Calculated properties

ωB97M-V//ωB97X-D3(BJ) predicts that the gas-phase dissociative ionization e⁻ + TaCl4(OiPr) → TaCl4 + OiPr⁺ (rearranged) + 2 e⁻ (remark: not checked against measurements) has a thermochemical onset at 0 K of 9.68 eV.

ωB97M-V//ωB97X-D3(BJ) predicts that the dissociative attachment process e + LaOCl → Cl + LaO⁻ in the gas phase (remark: not checked against measurements) has a thermochemical onset at 0 K of 4.03 eV.

PBE0-D3(BJ)//ωB97X-D3(BJ) predicts that the loss of Br⁻ from SbClBr2 on gas-phase electron attachment to leave neutral SbClBr (remark: not checked against measurements) has a thermochemical onset at 0 K of -0.47 eV.

B2GP-PLYP-D3(BJ)//ωB97X-D3(BJ) predicts that the gas-phase dissociative electron attachment e⁻ + RuCl(CO) → RuCl⁻ + CO (remark: not checked against measurements; a ground state's spin is unsure) has a thermochemical onset at 0 K of 0.56 eV.

B2GP-PLYP-D3(BJ)//ωB97X-D3(BJ) predicts that the gas-phase dissociative ionization e⁻ + HfClBr2 → HfBr2⁺ + Cl + 2 e⁻ (remark: not checked against measurements) has a thermochemical onset at 0 K of 12.53 eV.

CCSD(T)//ωB97X-D3(BJ) gives the H⁻ + Al(AsH3)⁺ ion-pair channel of gas-phase AlH(AsH3) under electron impact (remark: not checked against measurements; the neutral has a lower form) a thermochemical onset at 0 K of 7.73 eV.

PBE0-D3(BJ)//ωB97X-D3(BJ) gives the gas-phase dissociative ionization e⁻ + SeMeBr → SeMe + Br⁺ + 2 e⁻ (remark: not checked against measurements) a thermochemical onset at 0 K of 13.98 eV.

CCSD(T)//ωB97X-D3(BJ) gives the gas-phase dissociative ionization e⁻ + RuMeF2 → RuF2⁺ + CH3 + 2 e⁻ (remark: not checked against measurements) a thermochemical onset at 0 K of 12.48 eV.

ωB97M-V//ωB97X-D3(BJ) predicts that the gas-phase dissociative electron attachment e⁻ + WEtCl5 → WCl5 + C2H5⁻ (remark: not checked against measurements) has a thermochemical onset at 0 K of 1.03 eV.

CCSD(T)//ωB97X-D3(BJ) predicts that the gas-phase electron-impact dissociative ionization e + GeCl2(OH2) → GeCl2⁺ + H2O + 2e (remark: not checked against measurements) has a thermochemical onset at 0 K of 10.65 eV.

B2GP-PLYP-D3(BJ)//ωB97X-D3(BJ) predicts that the dissociative attachment process e + Te(CF3)Cl → Cl + Te(CF3)⁻ in the gas phase (remark: not checked against measurements) has a thermochemical onset at 0 K of -0.09 eV.

r²SCAN-D4//ωB97X-D3(BJ) gives the gas-phase ion-pair formation e⁻ + SnCl3(NHMe) → SnCl3⁻ + NHMe⁺ (rearranged) + e⁻ (remark: not checked against measurements) a thermochemical onset at 0 K of 4.66 eV.

r²SCAN-D4//ωB97X-D3(BJ) predicts that the gas-phase dissociative ionization e⁻ + SbEt2 → SbEt⁺ + C2H5 + 2 e⁻ (remark: not checked against measurements) has a thermochemical onset at 0 K of 9.86 eV.

PBE0-D3(BJ)//ωB97X-D3(BJ) predicts that the gas-phase dissociative ionization e⁻ + CH3 → CH2⁺ + H + 2 e⁻ (remark: not checked against measurements) has a thermochemical onset at 0 K of 15.10 eV.

ωB97M-V//ωB97X-D3(BJ) gives the gas-phase dissociative electron attachment e⁻ + Si(iPr)F2 → Si(iPr)F + F⁻ (remark: not checked against measurements) a thermochemical onset at 0 K of 1.74 eV.

ωB97M-V//ωB97X-D3(BJ) predicts that the dissociative attachment process e + ZrH2 → H + ZrH⁻ in the gas phase (remark: not checked against measurements) has a thermochemical onset at 0 K of 2.30 eV.